DFT results

DFT (PBEsol) gives TiAlMo12 in #10 an average volume per atom of 15.2 Å³/atom.

PET-OMAD-S (machine-learned potential) predicts that Al2STe2 in #44 has a min. optical phonon freq. at Γ (imag. as negative) of 72.74 cm⁻¹.